Computed values

## FeAlGe in P42/mmc
PBEsol+DMFT results
maximum long-time d-shell magnetic moment in the paramagnetic phase: 0.286 Bohr magnetons
largest instantaneous d-electron local moment: 1.670 Bohr magnetons

## MoNb₅(010) surface in Cmmm, orthorhombic, t_film = 20.5 Å
SG4 results
work function φ: 4.51 eV

## Ba₂CuO₃ in C2/m, monoclinic
PBEsol+DMFT results
maximum long-time d-shell magnetic moment in the paramagnetic phase: 0.052 Bohr magnetons
largest instantaneous d-electron local moment: 0.682 Bohr magnetons
m*/m_band: 1.181

## BrI₂Na₃(110) surface in I4/mmm, tetragonal, t_film = 6.3 Å
WC results
ionization potential (IP): 6.34 eV

## ordered Rb₀.₅K₀.₅CuH₂ in F-43m, cubic
hybrid DFT (HSE06) results
remark: doubtful: the cell's symmetry or starting geometry may have kept it from a lower structure
calculated band gap: 3.50 eV

## CuMoZr₂(110) surface in P4/mmm, tetragonal, t_film = 7.1 Å
MGGAC results
DOS near EF (about ±0.2 eV): 0.978 states/eV per atom

## GdCu2In in Fm-3m, (110) surface, 7.0 Å film
hybrid DFT (HSE06) results
DOS near EF (about ±0.2 eV): 0.429 states/eV per atom
DOS spin polarization near EF: 9.67 %
maximum spin magnetic moment on a single atom: 7.214 Bohr magnetons

## B₂Mg, thin (10-11)-oriented layer, about 11 Å thick, with aluminum in place of the outermost magnesium
DFT (r2SCAN) results
DOS near EF (about ±0.2 eV): 0.219 states/eV per atom